DFT results

N dangling bond (backed by three Si) with added H near the interface of Si3N4 on Si(111), 5.1 Å into the amorphous Si3N4 from interface 1; r2SCAN (remark: one site in one model; this method missed its lab check); N-H bond distance, charge state 0: 1.026 angstrom; N-H stretch harmonic vibrational frequency in the 0 charge state: 3312 1/cm; anharmonically corrected N-H stretching frequency, q = 0: 3120 1/cm; harmonic N–deuterium stretch wavenumber, q = 0: 2420 1/cm; anharmonic ν(N-D), q = 0: 2318 1/cm
Si(001)/SiO2 interface, model 3, Si dangling bond (backed by three Si, a centre of the Pb family) with added NH2 near the interface, 0.9 Å into the Si from interface 1; r2SCAN (remark: one site in one model; this method missed its lab check); N-H bond distance, charge state 0: 1.011 angstrom; N-H stretch harmonic vibrational frequency in the 0 charge state: 3565 1/cm; anharmonically corrected N-H stretching frequency, q = 0: 3419 1/cm; harmonic N–deuterium stretch wavenumber, q = 0: 2605 1/cm; anharmonic ν(N-D), q = 0: 2527 1/cm